- a bilayer of ZrSSe (Se-Zr-S from the bottom) on HfSe2 midway between AbC AcB and AbC BaC stacking, sites lettered from the bottom, anions in capitals, strained to a common lattice: r2SCAN+rVV10 (remark: not checked against measurements) energy relative to AbC AcB stacking 12.85 meV per unit cell, interlayer spacing between the facing atomic planes 3.271 Å, electrostatic potential step (vacuum above minus below) 44.8 mV
- interstitial O near the interface of amorphous Al2O3 on bixbyite In2O3(001), 0.0 Å into the amorphous Al2O3 from interface 2, bonded to 1 Al + 1 In + 1 O at charge +2, bonded to 4 In at charge -2: HISS (remark: one site in one model; a metastable level in HSE06; the same calculation in HSE06 missed its lab check) transition level above valence band of bixbyite In2O3 (+1/0) 1.42 eV
- nitrogen substituting for oxygen in amorphous gallium zinc oxide with Ga:Zn = 2:1, O site, defect-free cell: d(O–Ga) = 1.94, 2.13 Å, d(O–Zn) = 1.97, 1.98 Å: DFT-HSE06 (remark: a learned potential made the glass; not checked against measurements, and a related check on crystals missed; one site in one model; includes a lasting rearrangement of the glass) transition level above valence band (+1/-1) 1.41 eV
- rutile TiO2 with 1 In for Ti and 1 interstitial H in 16 formula units, lowest arrangement found, stress-free, space group P1, the ideal rutile cell's axes a ≤ b: r2SCAN+rVV10 (remark: not checked against measurements; the rutile cell can't hold a distortion that may lower it; undoped rutile TiO2 comes out much too soft; includes local shifts around the defects) mean polar displacement of Ti along a 0.021 Å, mean polar displacement of Ti along b 0.013 Å, mean polar displacement of Ti along c 0.017 Å
- β-Si3N4(0001) with 6.0 Si-H and 6.0 NH per nm², etch step (*N)2(*NH)SiH + HF(g) → (*N)2(*NH)SiF + H2(g) (HF replacing H), A_cell = 1.50 nm²: r2SCAN+rVV10 (remark: charges from the smooth valence density) Bader charge of the reacting Si atom at the transition state 3.08 e, Bader charge of the reacting F atom at the transition state -0.78 e
- Ge(GeH3)(SiH3)2-H + HF (Ge-H cleavage in water, SiGe cluster model), 3 more waters included explicitly, 1 mol dm⁻³ etchant, proceeds directly with no adduct: ωB97M-V/C-PCM//B3LYP-D4 (remark: this method missed its lab check; the change with temperature is unreliable; ωB97M-V's barriers for Ge and SiGe are far above those from measured etch rates) log10 of the Eyring rate per bond in s⁻¹ (80 °C, 1 mol/L of etchant) -13.8
- m-zirconia, nearest-neighbor Sc_Zr–Y_Zr pair, charge -1, spin 1/2, about C1 symmetry, nucleus: Zr with 7 O at 2.06 to 2.19 Å, 2.18 Å from the atom with the most spin: DD-PBE0 on HSE06 geometries (remark: this charge is never the stable one; the isotropic part lacks core polarization) axial ⁹¹Zr hyperfine coupling b (A∥ = a + 2b) 0.60 MHz
- bare Co(0001) facet, reaction NMe2* → NMe* + CH3* (ligand's decomposition on a metal; following HNMe2 → NMe2* + H), in-plane supercell area 0.84 nm²: r2SCAN+rVV10 zero-point correction to the activation barrier -0.08 eV, zero-point correction to the reaction energy -0.11 eV
- cubic indium phosphide (F-43m), nearest-neighbor Mg_In–Si_In pair, charge 0, Cs symmetry, local vibrational mode: the 2nd highest of 12 found about its light atoms: DFT-r2SCAN (remark: further local modes may be missing) share of the mode's kinetic energy (on the defect's Si) 0.58, share of the mode's kinetic energy (on a P 2.31 Å from the defect's Si) 0.20, share of the mode's kinetic energy (on a P 2.32 Å from the defect's Si, the higher in share of 2 such) 0.09, share of the mode's kinetic energy (on a P 2.32 Å from the defect's Si, the lower in share of 2 such) 0.08, angle of the motion from a ⟨100⟩ direction (for the defect's Si) 23 degrees
- the reaction Ir(acac)3* + O* → Ir(CH3C(O)CC(CH3)O)(acac)2* + OH* on Ir(211) precovered with 5.5 O per nm², 1.82 nm² cell, acac: acetylacetonate: harmonic transition-state theory on optB88-vdW//rev-vdW-DF2 (remark: the same calculation in rev-vdW-DF2 missed its lab check on clean surfaces' barriers; the layer rearranges into a higher form than its reference, and a lower one may exist; the search may have missed a lower arrangement of the layer; may be too fast, as any rise to the separated fragments isn't counted) log10 of the forward rate constant in s⁻¹ (200 °C, per site at unit coverages) 4.0, log10 of the forward rate constant in s⁻¹ (300 °C, per site at unit coverages) 5.7, log10 of the forward rate constant in s⁻¹ (400 °C, per site at unit coverages) 6.9
- amorphous As2Se3 network, reaction As-Se + H2 → As-H + H-Se of one molecule with one As-Se bond, representative scissile bond of 2.42 Å, attacked As center 3-fold coordinated by Se, departing Se 2-fold by As with a bond angle of 91°: PBE0-D3(BJ) on r2SCAN+rVV10 geometries (remark: a learned potential made the glass; the attacked bond doesn't fully break) calculated gap of the cell at Γ (at the transition state) 2.49 eV, calculated gap of the cell at Γ (in the product) 2.19 eV
- isolated Al adatom on Al(111) with in-surface Au at a concentration of 1/4 ML: transition-state theory on RPBE with r2SCAN+rVV10's prefactor (remark: not checked against measurements; the added element's arrangement is assumed) rate per path of hopping in the easiest direction (25 °C) 3.9e+09 s⁻¹, rate per path of hopping in the easiest direction (100 °C) 1.6e+10 s⁻¹, rate per path of hopping in the easiest direction (250 °C) 8.4e+10 s⁻¹, rate per path of hopping in the easiest direction (400 °C) 2.1e+11 s⁻¹